We ran revPBE on the (111) surface of L12 TiZn3 [Pm-3m] (4.5 Å film) (remark: doubtful) and found that its density of electronic states g(E) within roughly 0.2 eV on either side of the Fermi level is 0.772 states/eV per atom.
We ran PBE+D3(BJ) on the Te_S defect in trigonal ordered WS0.5Se1.5 [P3m1, No. 156] (on 1 of 4 sublattice sites) and found that its cell length a is 3.267 Å, its length of lattice vector c is 12.85 Å, its average bond length at the dopant site (3 nearest neighbors) is 2.708 Å and its lattice volume change on a per-atom basis is 2.997 %.
We ran GGA-PBEsol on Sn substituting for Sb in GeSb2Te4 [R-3m] (1 in 8) and found that its cell length a is 4.222 Å, its length of lattice vector c is 39.35 Å, its average bond length at the dopant site (6 nearest neighbors) is 3.062 Å and its lattice volume change on a per-atom basis is 0.281 %.
When rhombohedral InAl2BSb4(11-20) surface [R3m, No. 160] (thickness t = 8.4 Å) is calculated with DFT-LDA, the average nearest-neighbor distance ⟨dNN⟩ is 2.500 Å, the extent of the slab's atomic coordinates along the surface normal is 7.413 Å and the shortest nearest-neighbor distance is 2.220 Å.